r²SCAN gives Ti3Te (space group Pm-3m) (remark: doubtful) an average Fermi velocity of 2.518 10⁵ m/s.

LDA predicts that TaNb2Al (space group P4/mmm) (remark: doubtful) has an average Fermi velocity of 3.400 10⁵ m/s.

WC gives ZrAu2Ga (space group Fm-3m) an average Fermi velocity of 7.116 10⁵ m/s.

LDA predicts that Co2ZnSi (space group Fm-3m) has an average Fermi velocity of 2.682 10⁵ m/s.

r²SCAN predicts that MgSc2Fe (space group P4/mmm) (remark: doubtful) has an average Fermi velocity of 3.477 10⁵ m/s.

r²SCAN predicts that BaBi3 (space group Pm-3m) (remark: doubtful) has an average Fermi velocity of 7.116 10⁵ m/s.

AM05 predicts that L12 FePd3 (space group Pm-3m) (remark: doubtful) has an average Fermi velocity of 2.859 10⁵ m/s.

OFR2 gives AgSnBi (space group I4mm) (remark: doubtful) an average Fermi velocity of 7.893 10⁵ m/s.

LDA gives anti-CdCl2-type yttrium hypocarbide an average Fermi velocity of 2.353 10⁵ m/s.

HISS+SOC predicts that HfZrRuRh (space group F-43m) (remark: doubtful) has an average Fermi velocity of 4.686 10⁵ m/s.

r²SCAN+SOC predicts that MoAl (space group Fd-3m) (remark: doubtful) has an average Fermi velocity of 4.495 10⁵ m/s.

OFR2 predicts that CdBiSb (space group P3m1) (remark: doubtful) has an average Fermi velocity of 7.784 10⁵ m/s.

BEEF-vdW gives Ni3In (space group I4/mmm) an average Fermi velocity of 1.943 10⁵ m/s.

MS0 predicts that IrRh (space group Pmmn) (remark: doubtful) has an average Fermi velocity of 4.788 10⁵ m/s.

r²SCAN predicts that Sr2RhGa (space group R3m) (remark: doubtful) has an average Fermi velocity of 4.161 10⁵ m/s.

r²SCAN predicts that TiTaMoCo (space group F-43m) has an average Fermi velocity of 3.091 10⁵ m/s.

vdW-DF3-opt1 gives CuInSn2 (space group P4/mmm) (remark: doubtful) an average Fermi velocity of 8.913 10⁵ m/s.

HSEsol gives ZrAu2Al (space group Fm-3m) an average Fermi velocity of 8.897 10⁵ m/s.

HSE06 predicts that Ca2PtAu (space group P4/mmm) has an average Fermi velocity of 8.588 10⁵ m/s.

r²SCAN gives Cu3Au-type MnPd3 (remark: doubtful) an average Fermi velocity of 3.816 10⁵ m/s.

GGA-PBEsol gives V2WRh (space group P4/mmm) (remark: doubtful) an average Fermi velocity of 2.665 10⁵ m/s.

r²SCAN predicts that LaYNiCu (space group Amm2) (remark: doubtful) has an average Fermi velocity of 3.203 10⁵ m/s.

rev-vdW-DF2 predicts that ScRu2Bi (space group Fm-3m) (remark: doubtful) has an average Fermi velocity of 2.456 10⁵ m/s.

WC gives TaRhAl2 (space group P4/mmm) (remark: doubtful) an average Fermi velocity of 5.010 10⁵ m/s.